Crystal  Space group  Theory  Remark  Result
TaV  Pm-3m  PW91  -  mean density of states in a window of roughly ±0.4 eV centred on EF 1.528 states/eV per atom; ħω_p (directional average) 8.396 eV; product of resistivity and electron mean free path, averaged over directions 3.760 10⁻¹⁶ Ω m²
Sn3Ge4C3  Cm  LAK  doubtful  mean density of states in a window of roughly ±0.4 eV centred on EF 0.067 states/eV per atom